According to DFT (r2SCAN), a Zn atom (bonded to 4 O; to 5 O without the defect; 2.48 Å from the defect) at interstitial H (charge -1; as H on metal; nearest metals Zn at 1.6 Å, Zn at 1.7 Å, Zn at 2.5 Å, Zn at 3.0 Å and Ga at 3.0 Å) in amorphous Ga-Zn mixed oxide with a molar Ga-to-Zn ratio of 1:5 (remark: such values missed their lab check; a learned potential made the glass; usually not the lowest form at this charge; includes a lasting rearrangement of the glass; the sign means little, as η is near 1) has a quadrupole coupling C_Q of ⁶⁷Zn of -11.6 MHz and a field-gradient asymmetry η of 0.96.
According to DFT (r2SCAN), a Zn atom (bonded to 3 O and 1 H; to 4 O without the defect; 1.76 Å from the defect) at an O vacancy with one H 3.9 Å away (charge -1; as H on metal; the missing O was bonded to 1 Ga and 3 Zn; the metals nearest to the vacant site are Zn at 1.5 Å, Zn at 1.6 Å, Zn at 1.8 Å, Zn at 2.0 Å and Zn at 3.3 Å) in amorphous Ga-Zn mixed oxide with a molar Ga-to-Zn ratio of 1:2 (remark: such values missed their lab check; a learned potential made the glass; metals trap two of the electrons, and in HSE06 such forms are almost never as stable as charge +1) has a quadrupole coupling C_Q of ⁶⁷Zn of -23.8 MHz and a field-gradient asymmetry η of 0.74.